At the r2SCAN+rVV10 level, MoO2Cl2 adsorbed on a full inhibitor layer of 1,3-dimethylimidazol-2-ylidene (bound by IMe → C5H7N2* + ½ H2; 3.4 per nm²) on bare (100) face of TiN (in-plane cell area 1.78 nm²) (remark: its electronic state is in doubt) shows a closest approach of the molecule's Mo to any surface N atom of 2.14 Å, a closest approach of the molecule's O to any surface Ti atom of 1.89 Å, a Mo height of the precursor above the pristine layer's top heavy atom of -2.5 Å and a Bader charge of the adsorbate of -1.65 e.